With r²SCAN+rVV10//rev-vdW-DF2, we obtain for the reaction Ru(C6H6)(chd)* → Ru(cyclo[CCHCHCHCHCH])(chd)* + H* on Ru(0001) (chd: 1,3-cyclohexadiene) (remark: the same calculation in rev-vdW-DF2 missed its lab check) an activation barrier from the adsorbed reactant of 0.74 eV and an energy of the transition state relative to the gas-phase reactant of -1.41 eV.

With r²SCAN+rVV10//rev-vdW-DF2, we obtain for the reaction MoO2F2* → MoO2F* + F* on Mo(110) precovered with 23.2 B per nm² (1.12 nm² cell) (remark: the same calculation in rev-vdW-DF2 missed its lab check on clean surfaces' barriers) an activation barrier from the adsorbed reactant of 0.25 eV and an energy of the transition state relative to the gas-phase reactant of -0.22 eV.

With optB88-vdW//rev-vdW-DF2, we obtain for the surface reaction CCHCHCCHC(ads) → CHCCHCHC(ads) + C(ads) on nitrogen-covered Rh(111) (4.0 N atoms/nm²) (supercell area of 1.01 nm²) (remark: the same calculation in rev-vdW-DF2 missed its lab check on clean surfaces' barriers; the layer rearranges into a higher form than its reference, and a lower one may exist) an activation barrier from the adsorbed reactant of 1.38 eV, a reverse activation barrier from the separately adsorbed products of 1.18 eV and an energy of the transition state less that on the clean surface, both relative to the gas of 0.99 eV.

Calculations on SiCl(CH₃)₃(a) → SiCl(CH₃)₂(a) + CH₃(a) on the iridium (111) surface with rev-vdW-DF2 (remark: this method missed its lab check; a lower path, on which other bonds change too, may exist) yield an activation barrier from the adsorbed reactant of 1.39 eV and an energy of the transition state relative to the gas-phase reactant of 0.76 eV.